MgO (magnesium oxide), complex formed by a missing magnesium atom and boron on the magnesium site, charge 0, spin 1/2, about Cs symmetry, nucleus: Mg with 6 O at 2.03 to 2.14 Å, 2.14 Å from the atom with the most spin, mean of 2 alike, the higher in isotropic coupling's size of 2 such / PBEsol on HSE06 geometries (remark: HSE06, which gave the structure, may spread the hole too far; the isotropic part lacks core polarization) / isotropic part of the ²⁵Mg hyperfine tensor: 1.86 MHz / axial component b of the ²⁵Mg hyperfine tensor (A_∥ = A_iso + 2b): -0.10 MHz